First-principles data

When InScAl₂N₄ [P3m1, no. 156] (constrained to the InGaAl₂N₄ lattice) is calculated with HSE06, the calculated band gap is 2.8 eV. We ran GGA-PBEsol on Ni₂SeO [P4/mmm, no. 123] (under 7.5 GPa pressure) and found that its lattice constant a is 3.213 Å, its lattice constant c is 4.483 Å, its density is 7.618 g/cm³, its mean distance to the nearest neighbour is 2.242 Å, its shortest distance from Se to its first shell of neighbours is 2.242 Å and its longest distance from Se to its first shell of neighbours is 2.272 Å. We ran r²SCAN on antiperovskite Ca₃PbO (+1% [110] uniaxial strain) and found that its density is 4.977 g/cm³, its mean distance to the nearest neighbour is 2.625 Å, its shortest distance from O to its first shell of neighbours is 2.418 Å, its longest distance from O to its first shell of neighbours is 2.434 Å and its mean transverse strain is -0.154 %. When LaPd₃ [Pm3̄m, no. 221] (constrained to the ScPd₃ lattice) is calculated with GGA-PBE (remark: without LO-TO splitting), the highest zone-center phonon frequency is 214 cm-1.